First-principles data

At the MS0 level, monoclinic Se2 Sn1 Te2 Zr1 (#12) shows a N(E) within ~0.2 eV of E$_F$ of 0.357 states/eV per atom. According to r2SCAN, Ba3GeN (Pm-3m) has a N(E) within ~0.2 eV of E$_F$ of 1.399 states/eV per atom, an intraband plasma frequency ω$_p$ (isotropic average) of 2.830 eV and a mean ρ$_0$ × λ over crystal directions of 16.22 10⁻¹⁶ Ω m². At the mTASK level, monoclinic Co3 Fe1 Pd2 (#10) (same cell size and shape as FeCo$_3$Ni$_2$) shows a N(E) within ~0.2 eV of E$_F$ of 0.599 states/eV per atom, a degree of spin polarisation around E$_F$ of -63.97 % and a largest single-site spin moment (m$_{max}$) of 2.862 μB. According to HSE06, monoclinic ordered CdSe$_{0.8}$Te$_{0.2}$ (#12) has a N(E) within ~0.2 eV of E$_F$ of 0.065 states/eV per atom. At the GAM level, tetragonal Hf1 Mo1 Ni1 Si2 (#119) (same cell size and shape as HfCoNiSi$_2$) shows a N(E) within ~0.2 eV of E$_F$ of 0.576 states/eV per atom. At the r2SCAN+SOC level, monoclinic Se3 Ta2 (#11) (biaxially strained by -1.2% in the (100) plane) shows a N(E) within ~0.2 eV of E$_F$ of 0.354 states/eV per atom. At the HSE06 level, trigonal In2 Rh2 Sn1 (#164) (under biaxial strain of +3% in the (0001) plane, other dimensions fixed) shows a N(E) within ~0.2 eV of E$_F$ of 0.376 states/eV per atom, a strain-induced change in total energy of 30.92 meV atom⁻¹ and a mean in-plane stress (negative in compression) of 7.997 GPa. At the optB88-vdW level, tetragonal Au1 Pt2 Sn1 (#123) shows a N(E) within ~0.2 eV of E$_F$ of 0.539 states/eV per atom and an average Fermi velocity of 4.875 10⁵ m/s. According to PBEsol+SOC, CaRh3SnGe (P-6m2) (remark: doubtful) has a N(E) within ~0.2 eV of E$_F$ of 0.352 states/eV per atom. At the PBEsol level, NiAs-type TiSe (biaxially strained by -2% in the (11$\bar{2}$0) plane) shows a N(E) within ~0.2 eV of E$_F$ of 0.559 states/eV per atom, a strain-induced change in total energy of 9.672 meV atom⁻¹ and a mean in-plane stress (negative in compression) of -4.837 GPa. According to HSE06, cubic ordered Ta$_{0.5}$Nb$_{0.5}$V$_2$ (#216) (remark: doubtful: the average over energy may be far from the value at the Fermi level itself, and can even change the other way) has a N(E) within ~0.2 eV of E$_F$ of 1.357 states/eV per atom. According to r2SCAN, B20 MnSi (P213) (+0.75% biaxial strain in the (001) plane) has a N(E) within ~0.2 eV of E$_F$ of 0.279 states/eV per atom, a degree of spin polarisation around E$_F$ of -53.51 %, a largest single-site spin moment (m$_{max}$) of 2.271 μB, a strain-induced change in total energy of 1.617 meV atom⁻¹ and a mean in-plane stress (negative in compression) of 2.850 GPa. In the lab, unstrained MnSi (cubic B20, P213) shows an ordered moment of 0.4 μB (for Mn, helimagnetic ordered state). At the r2SCAN+rVV10 level, tetragonal Cd1 Hf1 Zn1 (#107) shows a N(E) within ~0.2 eV of E$_F$ of 0.504 states/eV per atom, an average Fermi velocity of 5.707 10⁵ m/s, an intraband plasma frequency ω$_p$ (isotropic average) of 5.138 eV, an unscreened plasma energy in the basal plane of 5.717 eV, a ħω_p,c of 3.720 eV and a mean ρ$_0$ × λ over crystal directions of 11.87 10⁻¹⁶ Ω m². At the WC level, hexagonal B2 Co3 Y1 (#191) shows a N(E) within ~0.2 eV of E$_F$ of 0.561 states/eV per atom. According to HSE06, cubic Cu1 Sr2 (#225) (same cell size and shape as Sr$_2$Rh) (remark: doubtful: the average over energy may be far from the value at the Fermi level itself, and can even change the other way) has a N(E) within ~0.2 eV of E$_F$ of 0.747 states/eV per atom. According to AM05, orthorhombic Ag1 Ba1 Ga1 Zn2 (#44) (under 4 GPa pressure) has a N(E) within ~0.2 eV of E$_F$ of 0.484 states/eV per atom.